Calculated properties

We ran HSE06@PBE on the (110) surface of chalcopyrite Ga2PAs (I-42d) (13.7 Å film) and found that its IP is 5.48 eV. We ran HSE03 on Bi5SbTe6 (#156) (remark: doubtful: the step to a band edge, which was taken from another method's bands, may not hold here) and found that its calculated gap between the highest occupied and lowest unoccupied levels is 0.127 eV. When Sc2Al (P63/mmc) is calculated with PBEsol, the volume is 20.7 Å³ per atom. We ran PBEsol on the point defect Cd_Ga in InGaZnO4 (#160) (1/4 substitution) and found that its calculated largest gap near E_F is 0.923 eV and its calculated gap between the highest occupied and lowest unoccupied levels is 0.000 eV. As measured, undoped InGaZnO4 (R-3m) has a band gap of 3.5 eV (single crystal). We ran r2SCAN on the (10-10) surface plane of HfN (#194) (10.8 Å thick) and found that its WF is 3.99 eV. Measurements on HfN (Fm-3m) find a work function of 3.7 eV. We ran HSE06@PBE on the (001) surface plane of α-cristobalite GeO2 (#92) (10.8 Å thick) and found that its IP is 9.39 eV. When the (110) surface plane of NbSb2 (#12) (6.7 Å thick) is calculated with PBEsol, the density of states N(E) averaged over approximately E_F ± 0.2 eV is 0.561 states/eV per atom. We ran PBEsol on a two-dimensional (2D) nanosheet of PbTiBr6 (#146) (layer count 4) and found that its calculated bandgap is 1.20 eV. We ran PBEsol on Al2In2GaAs5 (Pm) and found that its ρ is 4.866 g/cc, its mean nearest-neighbour (NN) spacing is 2.492 Å, its a-axis lattice constant is 7.134 Å, its length of lattice vector b is 4.138 Å, its cell parameter along the c axis is 16.99 Å and its β (conventional cell) is 97.90 degrees. When a two-dimensional (2D) nanosheet of GeSb2Se2Te2 is calculated with HSE06, the calculated largest gap near E_F is 0.659 eV and the calculated gap between the highest occupied and lowest unoccupied levels is 0.659 eV. When ordered In0.4Ga0.6As (#1) is calculated with r2SCAN, the calculated gap between the highest occupied and lowest unoccupied levels is 0.186 eV. We ran PBEsol on the (100) surface plane of ordered Hf0.5Ti0.5O2 (#119) (9.7 Å thick) and found that its E_vac − E_CBM is 4.10 eV. When In3Al3Sb2PAs3 (#157) is calculated with PBE, the ρ is 4.575 g/cc, the mean nearest-neighbour (NN) spacing is 2.540 Å, the a-axis lattice constant is 7.419 Å, the cell parameter along the c axis is 7.041 Å, the mean bond length at the P site for 4-fold coordination is 2.466 Å and the mean bond length at the Sb site for 4-fold coordination is 2.745 Å. When the (100) surface plane of PdNiGeSi (#31) (3.5 Å thick) is calculated with PW91, the density of states N(E) averaged over approximately E_F ± 0.2 eV is 0.507 states/eV per atom. We ran PET-OMat-S+D3(BJ) (machine-learned potential) on BiSbTe3 (#11) and found that its enthalpy of formation is -0.18 eV per atom. When the (0001) surface plane of A-Ce2O3 (11.9 Å thick) is calculated with revPBE, the density of states N(E) averaged over approximately E_F ± 0.2 eV is 2.040 states/eV per atom, the spin polarisation near the Fermi level is 98.43 % and the largest single-site spin moment (m_max) is 0.854 Bohr magnetons. We ran HSE06 on Zn2SSe (Cm) and found that its calculated largest gap near E_F is 2.939 eV and its calculated gap between the highest occupied and lowest unoccupied levels is 2.939 eV. We ran revPBE on the (111) surface of W (Im-3m) (5.5 Å film) and found that its density of states N(E) averaged over approximately E_F ± 0.2 eV is 0.795 states/eV per atom. We ran HSE06 on the point defect Sc_In^0 in YScInN3 (#156) (24-atom host supercell) and found that its calculated largest gap near E_F is 1.976 eV and its calculated gap between the highest occupied and lowest unoccupied levels is 1.976 eV. When the point defect Va_Ag^0 in LaAgSb2 (#129) (32-atom host supercell) is calculated with vdW-DF2 (remark: doubtful), the density of states N(E) averaged over approximately E_F ± 0.4 eV is 0.364 states/eV per atom. We ran HSE06@PBE on KS (#189) and found that its calculated largest gap near E_F is 2.513 eV and its calculated gap between the highest occupied and lowest unoccupied levels is 2.513 eV. We ran PBEsol on tetragonal BaO2 and found that its a-axis lattice constant is 3.791 Å. Experimentally, it has a = 3.816, c = 6.851 Å (C11, tetragonal). We ran PBEsol on the (100) surface of La2Ni2In (P4/mbm) (7.5 Å film) and found that its surface energy is 1.19 J/m2. We ran r2SCAN on the (110) surface plane of cubic AlSb (10.9 Å thick) and found that its surface energy is 0.66 J/m2. When the (110) surface of Co2FeSi (Fm-3m) (7.9 Å film) is calculated with PBE, the surface energy is 1.90 J/m2. When the point defect Ru_Rh in MgRh2O4 (#141) (1/8 substitution) is calculated with r2SCAN, the total spin moment m_s of the cell is 0.999 Bohr magnetons and the largest single-site spin moment (m_max) is 0.832 Bohr magnetons. We ran r2SCAN+D4 on the (11-20) surface of GaAl2As3 (P3m1) (4.0 Å film) and found that its IP is 5.74 eV. We ran PBE on the (100) surface plane of NaMnP (#129) (7.5 Å thick) and found that its surface energy is 0.95 J/m2. We ran r2SCAN+rVV10 on a two-dimensional (2D) nanosheet of SnO (#31) (1-layer slab) and found that its E_vac − E_CBM is 2.80 eV. Measurements on SnO (P4/nmm) find an electron affinity of 3.8 eV (printed film about 4 nm thick, UPS). When NbTiO4 (#65) is calculated with PBE, the density of states N(E) averaged over approximately E_F ± 0.2 eV is 0.596 states/eV per atom. When the (10-11) surface plane of Ba2N (#166) (13.4 Å thick) is calculated with r2SCAN+D3(BJ), the density of states N(E) averaged over approximately E_F ± 0.2 eV is 0.466 states/eV per atom. When the point defect Ga_Zn in ordered Mg0.5Zn0.5Te (#115) (1/8 substitution) is calculated with MACE-MPA-0 (machine-learned potential), the substitution energy is 0.66 eV.